tetragonal Sc₄CoRu₃C₈ (#121) (under 6 GPa) was studied in r²SCAN, where its atomic volume equals 10.9 A^3/atom. orthorhombic LaZrNO₂ (#51) was studied in r²SCAN, where its atomic volume equals 14.4 A^3/atom.